At the LDA level, Pb incorporated on the Al sublattice in aluminate sodalite Cd$_{4}$Al$_{6}$O$_{12}$Te (1/12 substitution) (remark: doubtful: it includes the strain energy of another functional's geometry) shows a ΔE$_{sub}$ of 7.17 eV.
According to HSE06, Si incorporated on the Ge sublattice in LaPd$_{2}$GeSb in Cmme (1/6 substitution) has a ΔE$_{sub}$ of -0.10 eV.
According to r2SCAN+D3(BJ)-ATM, F substituting for O (site 2 of 4) in Ti3SnO8 in P2 (1 in 32) (remark: doubtful: it includes the strain energy of another functional's geometry) has a ΔE$_{sub}$ of -0.19 eV.
At the r2SCAN level, B incorporated on the C sublattice (next to 2 Ta and 4 Ti) in ordered TiTa$_{0.5}$Nb$_{0.5}$C$_{2}$ in Pmmm (1/16 substitution) shows a ΔE$_{sub}$ of 0.76 eV.
At the r2SCAN+rVV10 level, Pb incorporated on the Tl sublattice in pyrochlore Tl$_{2}$Pt$_{2}$O$_{7}$ (1/8 substitution) shows a ΔE$_{sub}$ of -0.15 eV.
According to r2SCAN, Sn incorporated on the As sublattice in In$_{3}$AlN$_{3}$As in P3m1 (1/4 substitution) has a ΔE$_{sub}$ of 2.30 eV.
According to PBEsol, Cu incorporated on the Pd sublattice (site 2 of 3) in La$_{2}$Pd$_{4}$AgSi$_{3}$ in P$\bar{4}$m2 (1/16 substitution) has a ΔE$_{sub}$ of 0.99 eV.
At the PBEsol level, Pb substituting for Na (site 1 of 2) in KNa2LaCl6 in R3 (1 in 6) shows a ΔE$_{sub}$ of 3.46 eV.
At the r2SCAN level, Ge substituting for Al in LaAg6Al2 in P4/mmm (1 in 8) shows a ΔE$_{sub}$ of -0.36 eV.
At the r2SCAN+rVV10+SOC level, As substituting for Sb in Cs2TlSb in Imm2 (1 in 9) (remark: doubtful: it includes the strain energy of another functional's geometry) shows a ΔE$_{sub}$ of 0.14 eV.
According to LDA, Cl substituting for Se (site 2 of 2) in Pb2SSe in Pmmm (1 in 6) has a ΔE$_{sub}$ of -0.46 eV.
At the PBEsol level, Ca incorporated on the Ba sublattice (6-fold site) in barium chromate(V) (Ba$_{3}$Cr$_{2}$O$_{8}$) in R$\bar{3}$m (1/6 substitution) shows a ΔE$_{sub}$ of 0.65 eV.
According to LDA, Cd incorporated on the Bi sublattice in skippenite (Bi$_{2}$Se$_{2}$Te) in R$\bar{3}$m (1/14 substitution) (remark: doubtful: it includes the strain energy of another functional's geometry) has a ΔE$_{sub}$ of 0.40 eV.
According to PBEsol, Y substituting for La in NaCaLaF6 in P3 (1 in 6) has a ΔE$_{sub}$ of -0.09 eV.
According to SOGGA, Y incorporated on the Lu sublattice in LuCuSi in P6$_{3}$/mmc (1/8 substitution) (remark: doubtful: it includes the strain energy of another functional's geometry) has a ΔE$_{sub}$ of -0.09 eV.
According to mBEEF, Cd substituting for Sb in Sn4SbAs2 in I-42m (1 in 5) (remark: doubtful: it includes the strain energy of another functional's geometry) has a ΔE$_{sub}$ of -0.17 eV.
According to HSE06, Rh incorporated on the Ni sublattice (next to 7 Al, 1 Cu and 6 Ni) in Ni$_{6}$CuAl$_{5}$ in C2/m (1/12 substitution) has a ΔE$_{sub}$ of -0.99 eV.
At the optB88-vdW level, Ir incorporated on the Ti sublattice in AlB2-type titanium diboride in P6/mmm (1/8 substitution) (remark: doubtful: it includes the strain energy of another functional's geometry) shows a ΔE$_{sub}$ of 4.58 eV.
According to PET-OMat-S (machine-learned potential), Mn incorporated on the Ge sublattice in D03 Fe$_{3}$Ge (1/8 substitution) has a ΔE$_{sub}$ of 0.63 eV.
At the PBEsol level, Mn substituting for Al in NbRu2Al in Fm-3m (1 in 8) shows a ΔE$_{sub}$ of 2.21 eV.
At the vdW-DF3-opt1 level, Ge incorporated on the As sublattice (9-fold site) in YRu$_{6}$As$_{4}$ in P$\bar{6}$m2 (1/12 substitution) shows a ΔE$_{sub}$ of 0.16 eV.
At the GAM level, Fe incorporated on the Ta sublattice in M'-type yttrium tantalate (1/4 substitution) (remark: doubtful: it includes the strain energy of another functional's geometry) shows a ΔE$_{sub}$ of 7.56 eV.
According to PBEsol, Ga incorporated on the Al sublattice (next to 12 Ti) in Ti$_{8}$Al$_{3}$ in C2/m (1/9 substitution) has a ΔE$_{sub}$ of -0.34 eV.
At the PBEsol level, Zr substituting for Y in Y2RuAgC in P4/mmm (1 in 12) shows a ΔE$_{sub}$ of 0.24 eV.
According to LAK, Na incorporated on the K sublattice in cubic K$_{2}$LiAlH$_{6}$ (1/8 substitution) has a ΔE$_{sub}$ of 0.45 eV.
According to r2SCAN, Br incorporated on the S sublattice in Cs$_{2}$TaSI$_{5}$ in I4mm (1/4 substitution) has a ΔE$_{sub}$ of -0.21 eV.
At the r2SCAN level, Ag substituting for Pt (next to 3 Ca, 4 Pt, 3 Sn and 1 Y) in CaYPt4Sn2 in P-6m2 (1 in 16) shows a ΔE$_{sub}$ of 0.96 eV.
According to r2SCAN+rVV10, iron on the cobalt site (FeCo) in double perovskite Ba₂CoReO₆ (site fraction 1/4) (remark: not the ground state; doubtful) has a ΔE$_{sub}$ of -0.68 eV.
According to PBEsol, Ge incorporated on the O sublattice (site 8 of 8) in silica (SiO$_{2}$) in C2/m (1/24 substitution) has a ΔE$_{sub}$ of 7.16 eV.
According to GAM, Rh substituting for Nb (8-fold site) in Nb5Si3 in P63/mcm (1 in 20) has a ΔE$_{sub}$ of 0.41 eV.
At the PBEsol level, Mo incorporated on the vanadium sublattice in Cu$_{3}$VS$_{4}$ in I$\bar{4}$2m (1/4 substitution) shows a ΔE$_{sub}$ of 1.17 eV.
At the PBEsol level, Ga incorporated on the Zn sublattice in ordered Mg$_{1.5}$Zn$_{0.5}$ScAu in P$\bar{4}$m2 (1/4 substitution) shows a ΔE$_{sub}$ of -0.42 eV.